Simulation summary

the second transition state in the aqueous cleavage of the Si-Si bond of SiH2F-SiH3 (a cluster model of silicon) by F⁻ with NH4⁺, 3 further explicit waters, etchant at 1 mol/L, its parts already together, associative path; at this point: Si-O forms and Si-Si breaks / ωB97M-V/SMD//B3LYP-D4 / Si–Si(leaving group) Wiberg bond index 0.30 / IAO charge on the central Si atom 1.38 e / charge of the departing Si atom in the intrinsic atomic orbital basis -0.18 e
TS1 for hydrolysis of the Si-Si bond of the Si cluster model Si(OH)3-SiH(SiH3)2 in water, 3 further explicit waters, in pure water, associative path; at this point: Si-O forms / ωB97M-V/SMD//B3LYP-D4 / Si–Si(leaving group) Wiberg bond index 0.88 / IAO charge on the central Si atom 1.55 e / charge of the departing Si atom in the intrinsic atomic orbital basis -0.07 e / Si-O Wiberg bond order (forming bond) 0.21
second transition state in the aqueous cleavage of the Si-Si bond of SiH(OH)-SiH2 in the ring SiH(OH)(SiH2)5 (a cluster model of amorphous silicon) by HF2⁻, 3 further explicit waters, etchant at 1 mol/L, associative path; at this point: Si-Si breaks / ωB97M-V/SMD//B3LYP-D4 / Si–Si(leaving group) Wiberg bond index 0.17 / IAO charge on the central Si atom 1.24 e / charge of the departing Si atom in the intrinsic atomic orbital basis -0.33 e
second transition state in the aqueous cleavage of the Si-Si bond of Si(SiH3)3-SiH3 (a cluster model of silicon) by water (helped by NH3), 3 further explicit waters, etchant at 1 mol/L, associative path; at this point: Si-Si breaks / ωB97M-V/SMD//B3LYP-D4 / Si–Si(leaving group) Wiberg bond index 0.37 / IAO charge on the central Si atom 0.41 e / charge of the departing Si atom in the intrinsic atomic orbital basis -0.10 e
the intermediate in the aqueous oxidation of the Si-Si bond of Si(SiH3)F2-SiH3 (a cluster model of silicon) by HO2⁻, 4 further explicit waters, etchant at 1 mol/L, multistep oxidation; at this point: adduct / ωB97M-V/SMD//B3LYP-D4 / Si–Si(leaving group) Wiberg bond index 0.91 / IAO charge on the central Si atom 1.18 e / charge of the departing Si atom in the intrinsic atomic orbital basis 0.30 e / Wiberg bond index of the newly formed Si–O bond 0.53
first intermediate in the aqueous cleavage of the Si-Si bond of Si(SiH3)2(OH)-SiH3 (a cluster model of silicon) by OH⁻, 4 further explicit waters, etchant at 1 mol/L, associative path; at this point: adduct / ωB97M-V/SMD//B3LYP-D4 / Si–Si(leaving group) Wiberg bond index 0.92 / IAO charge on the central Si atom 0.76 e / charge of the departing Si atom in the intrinsic atomic orbital basis 0.30 e
second transition state in the aqueous cleavage of the Si-Si bond of SiH2(OH)-SiH3 (a cluster model of silicon) by water (helped by NH3), 3 further explicit waters, etchant at 1 mol/L, associative path; at this point: Si-Si breaks / ωB97M-V/SMD//B3LYP-D4 / Si–Si(leaving group) Wiberg bond index 0.40 / IAO charge on the central Si atom 1.22 e / charge of the departing Si atom in the intrinsic atomic orbital basis -0.17 e
second transition state in the aqueous cleavage of the Si-Si bond of SiH2(OH)-SiH3 (a cluster model of silicon) by HF with H3O⁺, 3 further explicit waters, etchant at 1 mol/L, its parts already together, associative path; at this point: Si-Si breaks and 3 H transfers / ωB97M-V/SMD//B3LYP-D4 / Si–Si(leaving group) Wiberg bond index 0.37 / IAO charge on the central Si atom 1.30 e / charge of the departing Si atom in the intrinsic atomic orbital basis -0.14 e